First-principles data

Formula  Symmetry  Case  Theory  Result
ScB3O6  C2  electrons  r2SCAN + SOC  Seebeck coefficient (1e+18 cm⁻³ doping, 600 K) -722 uV/K; Seebeck coefficient (1e+19 cm⁻³ doping, 600 K) -523 uV/K; Seebeck coefficient (1e+20 cm⁻³ doping, 600 K) -325 uV/K; Seebeck coefficient (1e+21 cm⁻³ doping, 600 K) -133 uV/K
NaCl-type terbium monosulfide  -  at 600 K  DFT-r2SCAN  median phonon mean free path for heat conduction 220 nm; median speed of heat-carrying phonons 2.9 km/s; median relaxation time of heat-carrying phonons 70 ps
Ca6SnO8 (calcium tin oxide)  Fm-3m  at 300 K  DFT-r2SCAN  wavenumber below which vibrational modes carry 50% of the heat current 73 cm^-1; wavenumber below which vibrational modes carry 90% of the heat current 225 cm^-1
DyNi4As2 (dysprosium nickel arsenide)  P4_2/mnm  -  DFT-r2SCAN  unscreened plasma frequency 2.8 eV; rms electron speed at EF 0.26 ×10⁶ m/s; electron–phonon coupling-weighted log-average phonon energy ħω_log 17 meV; root-mean-square phonon energy ħω_2 weighted by electron–phonon coupling 20 meV; λ⟨ω²⟩ 99 meV²; λ-weighted median phonon energy 18 meV